Simulation summary

Crystal  Space group  Functional  Result  expt.
monoclinic V$_3$O$_7$  P2$_1$, no. 4  r2SCAN+U  density of states effective mass for electrons 1.4 m0; N$_c$ at 300 K 4.3e+19 cm^-3; E(next same-spin CB) − E(lowest CB) 0.14 eV; energy of the opposite-spin conduction band minimum above the CBM 0.31 eV; effective mass (holes) 5.2 m0; m*$_{DOS}$,h 4.6 m0  -
triclinic RbAgOsCl$_6$  P1, no. 1  r2SCAN+rVV10  density of states effective mass for electrons 3.5 m0; N$_c$ at 300 K 1.6e+20 cm^-3; E(next same-spin CB) − E(lowest CB) 0.07 eV; energy of the opposite-spin conduction band minimum above the CBM 0.14 eV; effective mass (holes) 7.6 m0; m*$_{DOS}$,h 4.3 m0  -
LaVO3  P21/c  r2SCAN+U  density of states effective mass for electrons 16 m0; N$_c$ at 300 K 1.6e+21 cm^-3; E(next same-spin CB) − E(lowest CB) 0.01 eV; effective mass (holes) 5.9 m0; m*$_{DOS}$,h 10 m0; hole effective density of states (Nv) at 300 K 8.1e+20 cm^-3  LaVO3 (Pnma): hole mass = 17 m_e (polycrystal, from transport data)
triclinic LiAg$_2$PbF$_8$  P1, no. 1  r²SCAN  density of states effective mass for electrons 2.6 m0; N$_c$ at 300 K 1.1e+20 cm^-3; E(next same-spin CB) − E(lowest CB) 0.84 eV; energy of the opposite-spin conduction band minimum above the CBM 0.72 eV; effective mass (holes) 13 m0; m*$_{DOS}$,h 9.9 m0  -
monoclinic NaSr$_3$MoO$_6$  C2/c, no. 15  r2SCAN+U  density of states effective mass for electrons 2.0 m0; N$_c$ at 300 K 7e+19 cm^-3; E(next same-spin CB) − E(lowest CB) 0.10 eV; effective mass (holes) 7.5 m0; m*$_{DOS}$,h 5.7 m0  -
trigonal NaTeF$_6$  P312, no. 149  r²SCAN  density of states effective mass for electrons 8.2 m0; N$_c$ at 300 K 5.9e+20 cm^-3; E(next same-spin CB) − E(lowest CB) 4.47 eV; effective mass (holes) 7.8 m0; m*$_{DOS}$,h 8.5 m0; hole effective density of states (Nv) at 300 K 6.2e+20 cm^-3  -
triclinic Na$_6$MnF$_{12}$  P$\bar{1}$, no. 2  r2SCAN+U  density of states effective mass for electrons 15 m0; N$_c$ at 300 K 1.5e+21 cm^-3; energy of the opposite-spin conduction band minimum above the CBM 2.59 eV  -
hexagonal Ba$_3$Sr$_2$Sb$_3$  P6$_3$/mcm, no. 193  r2SCAN+rVV10  density of states effective mass for electrons 0.35 m0; N$_c$ at 300 K 5.1e+18 cm^-3; E(next same-spin CB) − E(lowest CB) 0.12 eV; effective mass (holes) 2.4 m0; m*$_{DOS}$,h 3.6 m0; hole effective density of states (Nv) at 300 K 1.7e+20 cm^-3  -
orthorhombic Ca$_2$NbO$_4$  Pbam, no. 55  r²SCAN  density of states effective mass for electrons 11 m0; N$_c$ at 300 K 8.6e+20 cm^-3; energy difference between the first and second conduction bands 0.00 eV; effective mass (holes) 9.1 m0; m*$_{DOS}$,h 19 m0; hole effective density of states (Nv) at 300 K 2.1e+21 cm^-3  -
monoclinic MgCoMn$_3$O$_8$  Cm, no. 8  r2SCAN+U  density of states effective mass for electrons 0.92 m0; N$_c$ at 300 K 2.2e+19 cm^-3; E(next same-spin CB) − E(lowest CB) 0.09 eV; energy of the opposite-spin conduction band minimum above the CBM 0.74 eV; effective mass (holes) 1.7 m0; m*$_{DOS}$,h 2.1 m0  -
CuPdCl4  P-1  r2SCAN+rVV10  density of states effective mass for electrons 13 m0; N$_c$ at 300 K 1.2e+21 cm^-3; E(next same-spin CB) − E(lowest CB) 0.57 eV; effective mass (holes) 2.8 m0; m*$_{DOS}$,h 3.0 m0; hole effective density of states (Nv) at 300 K 1.3e+20 cm^-3  -
triclinic Ag$_2$NiGeS$_4$  P1, no. 1  r²SCAN  density of states effective mass for electrons 4.9 m0; N$_c$ at 300 K 2.7e+20 cm^-3; E(next same-spin CB) − E(lowest CB) 0.01 eV  -